Simulation summary

| Compound | Space group | System | Functional | Remark | Result |
|---|---|---|---|---|---|
| SnBiSbTe4 | - | sheet | SG4 | - | CBM depth below vacuum 4.17 eV |
| LiRaFeF6 | P312 | (11-20) surface, 5.3 Å film | HISS | - | IP 9.61 eV |
| RaAg2SnS4 | I222 | (010) surface, 3.6 Å film | DFT-HSE06 | - | avg. NN distance r_NN 2.496 Å; film thickness t from the outermost nuclear positions 2.499 Å; shortest interatomic distance 2.381 Å |
| Rh2In2Sn (10-10) surface | No. 164 | thickness t = 11.5 Å | DFT-HSE06 | - | work function Φ 4.44 eV |
| Ni3Ge2 | R-3m | (0001) surface, 6.1 Å film | TASK | - | average DOS within approximately ±0.2 eV of the Fermi level 0.641 states/eV per atom |
| MnFe2 | No. 69 | - | DFT-r2SCAN | - | magnetic moment per atom 1.81 μB per atom |
| NiAg8In5 | Pm | neutral In vacancy (site 5 of 5), 28-atom cell, from the pure elements | r²SCAN+rVV10 | - | ΔE_f 0.82 eV |
| Cd2Hg3Zn2Te7 | No. 8 | - | DFT-HSE06 | doubtful | calculated largest E_g near the Fermi energy 0.578 eV |
| Cu6ZnGa | P-6m2 | - | v2-sregTM | - | average DOS within approximately ±0.4 eV of the Fermi level 0.292 states/eV per atom |
| Sr2AlTe4 | No. 11 | - | TM | - | average DOS within approximately ±0.4 eV of the Fermi level 0.080 states/eV per atom |
| WAl5 | No. 182 | point defect Re_Al (site 2 of 3), 10% Re-doped | SCAN+rVV10 | - | average DOS within approximately ±0.4 eV of the Fermi level 0.339 states/eV per atom |
| CsKO2 | C2/c | Sr substituting for K, 1 in 8 | MACE-MPA-0 (machine-learned potential) | - | ΔE_sub -1.79 eV |
| CuPbF6 | No. 2 | point defect Au_Cu, 1/4 substitution | MS0 | - | maximum spin magnetic moment on a single atom 0.819 μB |
| Nb2AuC | No. 166 | - | MS-PBEl | - | average DOS within approximately ±0.4 eV of the Fermi level 0.498 states/eV per atom |
| TaRh2Ga (110) surface | No. 123 | thickness t = 6.1 Å | DFT-HSE06 | - | average DOS within approximately ±0.2 eV of the Fermi level 0.418 states/eV per atom |
| Nb5SiAs2 | No. 140 | - | PET-MAD-S 1.6 (machine-learned potential) | without LO-TO splitting | top zone-centre optical mode 373 1/cm |